Calculated properties

With harmonic transition-state theory on rev-vdW-DF2, we obtain for H₂O₂* → OOH* + H* on Rh(111) precovered with 6.0 Cl/nm² (in-plane cell area 1.01 nm²) (remark: this method missed its lab check on clean surfaces' barriers; an adsorbed state may be short-lived) a log10(k_1/s⁻¹), forward step, T = 200 °C of 6.7, a log10(k_1/s⁻¹), forward step, T = 300 °C of 7.7, a log10(k_1/s⁻¹), forward step, T = 400 °C of 8.4 and a log₁₀(k_−1/s⁻¹), reverse step, per site with θ = 1 for each reacting adsorbate, T = 300 °C of 10.6.
With harmonic transition-state theory on r²SCAN+rVV10//rev-vdW-DF2, we obtain for the reaction MoHCp(CO)3* → MoHCp(CO)2* + CO* on Mo(110) precovered with 1.7 (Cp) per nm² (in-plane cell area 1.75 nm²) (remark: the same calculation in rev-vdW-DF2 missed its lab check on clean surfaces' barriers; an adsorbed state may be short-lived; it may split as it lands; an earlier saddle may be higher; may be too fast, as any rise to the separated fragments isn't counted) a log10(k_1/s⁻¹), forward step, T = 200 °C of 12.7, a log10(k_1/s⁻¹), forward step, T = 300 °C of 12.8 and a log10(k_1/s⁻¹), forward step, T = 400 °C of 12.8.
Calculations on the N₂H₄* → NH₂NH* + H* step on iridium(111) carrying 2.5 preadsorbed N,N'-dimethylacetamidinate (Me-amd) ligands per nm² (1.61 nm² cell, Me-amd: N,N'-dimethylacetamidinate) with harmonic transition-state theory on r²SCAN+rVV10//rev-vdW-DF2 (remark: the same calculation in rev-vdW-DF2 missed its lab check on clean surfaces' barriers) yield a log10(k_1/s⁻¹), forward step, T = 200 °C of 6.7, a log10(k_1/s⁻¹), forward step, T = 300 °C of 7.7, a log10(k_1/s⁻¹), forward step, T = 400 °C of 8.4 and a log₁₀(k_−1/s⁻¹), reverse step, per site with θ = 1 for each reacting adsorbate, T = 300 °C of 4.6.
Calculations on Ru(acac)3 + O → Ru(acac)2 + CH₃C(O)₂CHC(CH₃)O, all adsorbed on Ru(101̄1) (acac: acetylacetonate) with harmonic transition-state theory on r²SCAN+rVV10//rev-vdW-DF2 (remark: the same calculation in rev-vdW-DF2 missed its lab check on barriers; close to its periodic image, so may depend on the cell's size; the saddle is only one stage's, and another may be higher; the barrier may be far too high, as the path may not begin at the reactant's lowest pose; DFT didn't follow the whole path) yield a log10 k_fwd (s⁻¹ per site, unit coverages) at 200 °C of -9.9, a log10 k_fwd (s⁻¹ per site, unit coverages) at 300 °C of -5.8 and a log10 k_fwd (s⁻¹ per site, unit coverages) at 400 °C of -2.9.